CoCuF₄ [Immm, orthorhombic] by DFT-PBEsol → magnetic moment 0.13 μB/atom